compound & space group & system & method & remark & result \\
\hline
rhombohedral manganese selenide (MnSe) & R-3m & Sb$_\text{Se}$ (site 1 of 2), 1 out of 12 & PBEsol & not the ground state & average DOS within approximately ±0.4 eV of the Fermi level 0.714 states/eV per atom; spin polarisation in the vicinity of the Fermi level -16.84 %; total magnetization of the cell 48.08 Bohr magnetons; largest local magnetic moment (spin contribution) 3.878 Bohr magnetons \\
orthorhombic Ba1 Nb4 O6 & Cmmm & - & PBEsol & - & average DOS within approximately ±0.4 eV of the Fermi level 0.271 states/eV per atom \\
monoclinic Co3 Ta1 W1 & Cc & - & rev-vdW-DF2 & - & average DOS within approximately ±0.4 eV of the Fermi level 0.873 states/eV per atom \\
MoAl5 & P6322 & Mn substituting for Mo, 25% Mn & r2SCAN+rVV10 & - & average DOS within approximately ±0.4 eV of the Fermi level 0.217 states/eV per atom \\